| compound | symmetry | system | theory | remark | result |
|---|---|---|---|---|---|
| the aqueous cleavage of the Ge-Si bond of Ge(OH)-Si at a corner of a ten-atom cage cut from silicon and capped with H, as on a (111) face, with Si elsewhere (a cluster model of SiGe) by OH⁻ | - | 3 further explicit waters, etchant at 1 mol/L, associative path | ωB97M-V/SMD//B3LYP-D4 | this method missed its lab check; no saddle was found, so a constrained structure stands in for it | Eel(TS2, Ge–Si cleavage) − Eel(separated reactants) 2.4 kJ mol⁻¹ |
| clean, 2×1-reconstructed (001) face of germanium | - | gain peak (mostly the Ge-H stretch of GeH bonded to three Ge) in the infrared difference spectrum (after less before, reacting groups only, field normal to the surface, 20 cm-1 line width) of the step AsH3(g) → AsH2* + H* (at the two atoms of one dimer (bare Ge and bare Ge)), 2.6 nm² per periodic cell | r²SCAN+rVV10 | the product may have lower forms | harmonic vibrational wavenumber ν̃ 2053 cm⁻¹ |
| the aqueous cleavage of the B-O bond of B(OH)2-OSi(OH)3 (a cluster model of borosilicate glass) by F⁻ | - | 2 further explicit waters, etchant at 1 mol/L, associative path | ωB97M-V/C-PCM//B3LYP-D4 | this method missed its lab check; the change with temperature is unreliable | log10 k (Eyring, per bond, k in s⁻¹, 80 °C, 1 M etchant) 1.4 |
| Si2CN4 | Aea2 | Pd on C's site | r²SCAN with HSE06 band edges | less sure for a partly filled d or f shell; an unsure finite-size correction; the carriers may be the host's own; a charge may not be stable; the host's gap may be too narrow | charge-state transition level (3-/2-) referenced to the VBM 4.51 eV; charge-state transition level (3-/2-) under the CBM 1.26 eV |
| SiO2(101) (α-cristobalite, 4.9 single silanols/nm²) | - | band of the O-H stretch of hydrogen-bonded OH bonded to Si (one mode per cell) at the reacting site before the step Al-O-H* + Hf(NMe2)4 → Al-O-Hf(NMe2)3* + HNMe2 (earlier: AlMe3 monomer binds at O-H and loses Me as CH4, then H2O replaces the grafted group's Me with OH, releasing CH4 (twice)), 1.6 nm² per periodic cell | rev-vdW-DF2 | - | mean internuclear distance r of the bonds taking part in the stretch 1.004 Å |
| hexagonal WS2 (2H, P63/mmc) with 6.25% Sb occupancy of the S site (2.3×10²¹ Sb atoms/cm³) | - | bulk layered host at its undoped r2SCAN+rVV10 lattice constants, regularly spaced neutral dopants, without spin-orbit effects | LAK on r²SCAN+rVV10 geometries | not checked against measurements; its carriers are neither clearly free nor bound | proportion of the CBM wavefunction residing on Sb 3.4 %; energy of the minority-spin conduction band edge relative to the majority-spin edge 0.032 eV |
| amorphous indium-zinc oxide (1:1 In:Zn) | - | Zn atom (bonded to 4 O; 3.44 Å from the defect) at interstitial H (charge -1; as a hydroxyl; nearest metals Zn at 2.5 Å, Zn at 2.6 Å, Zn at 2.7 Å, In at 2.9 Å and Zn at 3.2 Å) | r2SCAN | not checked against measurements; a learned potential made the glass; it may ionize in a larger cell; metals trap two of the electrons, and in HSE06 such forms are almost never as stable as charge +1; without the cell's charged background, about 0.2 eV higher per unit of positive charge; with the core hole its sign may differ | initial-state contribution to the Zn 1s binding energy shift from the average over Zn atoms in the defect-free film 0.16 eV; Zn 1s binding energy shift without final-state effects, relative to the same atom in the absence of the defect -0.01 eV |
| HCOOH(ad) → HCOO(ad) + H(ad) on Cp/Ir(111) (Cp precoverage 1.9 × 10¹⁴ cm⁻²) | - | slab cell with a surface area of 1.61 nm² | r²SCAN+rVV10//rev-vdW-DF2 | not checked against measurements; the layer has a lower arrangement that the search missed | ΔrE for separately adsorbed species -0.92 eV |